Computed values

Calculations on AlGaMgS$_3$Te (P1, No. 1) with DFT-PBEsol yield an effective mass of electrons of 0.28 m_e.
With DFT-HSE06, we obtain for ordered SrS$_{0.8}$Se$_{0.2}$ (C2/m, No. 12) a lattice parameter a of 14.27 Å, a lattice parameter b of 4.300 Å and a unit-cell edge length c of 10.54 Å.
Calculations on MoV$_2$O$_6$ (P4$_2$/mnm, No. 136) with PBEsol+DMFT yield a maximum long-time d-shell magnetic moment in the paramagnetic phase of 0.518 μB, a largest equal-time local magnetic moment of any d shell of 1.631 μB and a m*/m$_{band}$ of 1.646.
With DFT-r2SCAN, we obtain for a (001)-oriented surface of W$_2$Ca$_2$N$_5$ (C2/m, No. 12) (slab thickness = 11.4 Å) a work function Φ of 2.69 eV.
With DFT-r2SCAN, we obtain for the (100) surface of Hf2Ta3VC6 (C2/m) (9.4 Å film) a density of states within about 0.2 eV of the Fermi energy of 0.406 states/eV per atom.
With MACE-MPA-0 (machine-learned potential), we obtain for a (10-10)-oriented surface of NiPd$_2$Sb$_6$ (P-31m, No. 162) (slab thickness = 5.7 Å) a surface energy per unit area of 0.55 J/m^2.
Calculations on a (11-20)-oriented surface of CuNb$_2$C MAX phase (slab thickness = 4.7 Å) with N12 yield a density of states within about 0.2 eV of the Fermi energy of 0.832 states/eV per atom.
Calculations on a Cd-for-Al substitution (site 1 of 2) in Al$_3$Sc$_4$N$_7$ (C2/m, No. 12) (1 out of 9) with r²SCAN+SOC yield an energy of substitution of 5.31 eV.